Computed values

BaTiO3 (barium titanium oxide) (P2_1/m)
functional: HISS
calculated band gap: 6.01 eV
experiment: BaTiO3 (perovskite): band gap 3.4 eV (thermal gap (electron-hole ionisation enthalpy), extrapolated to 0 K)

Ga-Al-Bi compound GaAlBi2 (R3m), (11-20) slab, 6.7 Å film
functional: HSE
remark: doubtful: it includes the strain energy of another functional's geometry
γ_surf: 0.42 J/m2

InGaPAs (P2), neutral vacancy on the P sublattice (site 1 of 2), 24-atom cell
functional: r²SCAN
remark: doubtful: the moment doesn't fit the electron count, so bands are partly filled on this k-mesh
total spin magnetic moment of the cell: 0.667 μB
largest local magnetic moment (spin contribution): 0.112 μB

NiTeS (P3m1), sheet, 1 layer
functional: r2SCAN+D3(BJ)
cleavage energy: 0.84 J/m2

Zr2Ti2Se5S3 (Cm)
functional: SOGGA11
remark: doubtful: it includes the strain energy of another functional's geometry
formation energy referenced to the P2/m phases of ZrTiSe4 and ZrTiS4: -11.59 meV/atom

Ca2Ru3O8 (calcium ruthenium oxide) (C2/m)
functional: HSE03
magnetic moment per atom: 0.31 μB per atom

ScSnTe (scandium tin telluride) (P4/nmm), (101) slab, 11.1 Å film
functional: MGGAC
calculated band gap: 0.00 eV

Ca2AlGaAs2O2 (Cm)
functional: DFT-LDA
remark: doubtful: it includes the strain energy of another functional's geometry
formation energy referenced to the P63mc phases of CaAlAsO and CaGaAsO: 0.876 meV/atom

BaCu3O4 (barium copper oxide) (Cmmm), As on the Cu site (site 2 of 2), 1 in 12
functional: r2SCAN+D3(BJ)-ATM
remark: doubtful: the moment doesn't fit the electron count, so bands are partly filled on this k-mesh
calculated maximum bandgap in the neighbourhood of the Fermi energy: 0.388 eV
calculated HOMO-LUMO energy gap ΔEHL: 0.000 eV

Pd7InSb2As2 (C2/m), neutral vacancy on the Pd sublattice (6-fold site), 48-atom cell, from the pure elements
functional: r²SCAN
E_f: 1.49 eV

In2Ga2Se5Te (Cm), two-dimensional crystal, 1 layer
functional: PBEsol+D3
calculated lowest direct bandgap: 0.540 eV

Mn-Fe compound MnFe7 (Cmmm)
functional: r²SCAN
average DOS within approximately ±0.2 eV of the Fermi level: 0.769 states/eV per atom
spin polarization near EF: -64.72 %
largest local magnetic moment (spin contribution): 3.574 μB

Hf3Si (hafnium silicide) (Pm-3n), Ta on the Hf site, 1 in 24
functional: r²SCAN
cell length a: 5.360 Å
average distance from the impurity site to the 14 nearest atoms: 3.080 Å
atomic volume change ΔΩ/Ω0: -0.690 %

PtSi (platinum silicide) (I4/mcm), (101) slab, 8.0 Å film
functional: GGA-PBEsol
average DOS within approximately ±0.2 eV of the Fermi level: 0.482 states/eV per atom

Ge7S2Se4Te (Cm)
functional: GGA-PBEsol
cell length a: 6.777 Å
lattice parameter b: 3.913 Å
unit-cell parameter c: 23.06 Å

NaCaP (sodium calcium phosphide) (F-43m)
functional: DFT-LDA
average high-frequency dielectric constant: 6.155
n_avg (long-wavelength limit, mean over directions): 2.481
refractive index difference ne − no: 0.000

HfTiV2O8 (hafnium titanium vanadium oxide) (Pm)
functional: DFT-LDA
remark: doubtful: it includes the strain energy of another functional's geometry
ΔEf: -3.06 eV/atom

Cs4Te3Se3 (P1)
functional: r²SCAN
electron effective mass: 0.48 m_e

SrSiO3 (P-1)
functional: HSE
calculated maximum bandgap in the neighbourhood of the Fermi energy: 6.170 eV
calculated HOMO-LUMO energy gap ΔEHL: 6.170 eV

NiAu3 (P4/mmm), (110) surface, 4.1 Å film
functional: GGA-PBEsol
γ_surf: 1.45 J/m2

Hf3Te2 (I4/mmm)
functional: HSE06+D3(BJ)
calculated band gap: 0.00 eV

Ta-Co-Sn compound Ta2Co3Sn (P6_3/mmc), (10-10) slab, 4.3 Å film
functional: r²SCAN
average DOS within approximately ±0.2 eV of the Fermi level: 0.969 states/eV per atom

V-Pt-Ga compound V6PtGa (Pm-3), Sn on the Ga site, 1 in 4
functional: mBEEF
average DOS within approximately ±0.4 eV of the Fermi level: 1.130 states/eV per atom

Zr-Al-Sn compound Zr20AlSn11 (Amm2)
functional: r2SCAN+SOC
average DOS within approximately ±0.4 eV of the Fermi level: 0.573 states/eV per atom

Ba2LaRuO6 (P-1), Cs substituting for Ba, 1 in 6
functional: AM05
remark: not the ground state
total spin magnetic moment of the cell: 7.968 μB
largest local magnetic moment (spin contribution): 1.748 μB

TaNbCo2 (P21/m)
functional: HSE
average DOS within approximately ±0.2 eV of the Fermi level: 0.307 states/eV per atom

Mg2HgZnTe4 (Pm), Bi substituting for Te (next to 1 Hg, 1 Mg and 2 Zn), 1 in 16
functional: DFT-LDA
remark: doubtful: it includes the strain energy of another functional's geometry
energy of substitution: 1.68 eV

Ag5Al2 (I4/mmm), (110) surface, 10.8 Å film
functional: SOGGA
average DOS within approximately ±0.2 eV of the Fermi level: 0.343 states/eV per atom

Mo2SSe2Te (P3m1), neutral Mo vacancy (next to 3 S and 3 Se), 24-atom cell, from the pure elements
functional: rMS-RPBEl
remark: doubtful: it includes the strain energy of another functional's geometry
E_f: 5.67 eV

Co-Ir-Ru compound CoIrRu16 (C2/m)
functional: PET-OMat-S (machine-learned potential)
K0: 288 GPa

LaCu3Ga4 (P4/mmm)
functional: r2SCAN+rVV10+SOC
average DOS within approximately ±0.4 eV of the Fermi level: 0.428 states/eV per atom

Zr-Ag-Al compound ZrAgAl (I4mm), (100) slab, 10.6 Å film
functional: optPBE-vdW
work function φ: 4.03 eV